Calculated properties

PET-MAD-S 1.6 (machine-learned potential) gives the (10-10) face of scandium silver germanide (ScAgGe) in P-62m (film thickness 9.8 Å) a surface formation energy of 1.52 J m⁻².
DFT-PBEsol predicts that an intermetallic RuNiAl4(11-20) slab in R-3m (film thickness 6.1 Å) has a surface formation energy of 1.58 J m⁻².
DFT-PBE gives a Sn2Ge3SeTe4(010) slab in Cm (film thickness 8.5 Å) (remark: doubtful: it includes the strain energy of another functional's geometry) a surface formation energy of 0.14 J m⁻².
PET-OMat-S (machine-learned potential) predicts that the (110) surface of CsCl-type LiAg in Pm-3m (13.2 Å film) has a surface formation energy of 0.59 J m⁻².
DFT-PBE gives an Al3NAs2(100) slab in I-4m2 (film thickness 3.8 Å) a surface formation energy of 0.54 J m⁻².
DFT (LDA) gives an ordered Ta0.5Nb0.5(110) slab in Pm-3m (film thickness 13.9 Å) (remark: doubtful: it includes the strain energy of another functional's geometry) a surface formation energy of 2.52 J m⁻².
MEAM (force field) gives an intermetallic MnNi2(110) slab in I4/mmm (film thickness 9.3 Å) a surface formation energy of 1.82 J m⁻².
DFT-PBEsol predicts that an intermetallic Fe2Co(100) slab in Fmmm (film thickness 5.6 Å) has a surface formation energy of 2.93 J m⁻².
MEAM (force field) gives the (111) surface of Co3Pt in Pm-3m (6.2 Å film) a surface formation energy of 2.00 J m⁻².
SevenNet-l3i5 (machine-learned potential) predicts that an aluminum(001) slab in Fm-3m (film thickness 6.0 Å) has a surface formation energy of 0.88 J m⁻². In experiments on Al (Fm-3m), the mean surface energy is 0.98 J/m².
DFT-r2SCAN gives the (10-10) surface of HfTa2C3 in P-3m1 (8.3 Å film) (remark: doubtful: it includes the strain energy of another functional's geometry) a surface formation energy of 3.79 J m⁻².
DFT-r2SCAN predicts that the (010) face of niobium selenide (Nb2Se3) in P21/m (film thickness 6.9 Å) (remark: doubtful: it includes the strain energy of another functional's geometry) has a surface formation energy of 0.80 J m⁻².